Calculated properties

When SiH$_{2}$I$_{2}$ on the bare copper (100) surface (coverage 0.99 per nm², reacted: split into SiH2 (on Cu) and 2 × I (on Cu), 2 I-Si bonds opened) is calculated with rev-vdW-DF2 (remark: the same calculation in r2SCAN+rVV10 missed its lab check; other products may be lower), the reactive adsorption energy from the gas (negative if exothermic) is -2.97 eV.
When Y on Ti's site next to Y on Ti's site in anatase TiO2 (I41/amd) (charge -1, spin 1/2, about C1 symmetry, nucleus: Y with 6 O at 2.10 to 2.28 Å, part of the defect, 4.64 Å from the atom with the most spin) is calculated with hybrid DFT (HSE06), the net spin on the atom (in its Voronoi cell) is 0.000 electrons.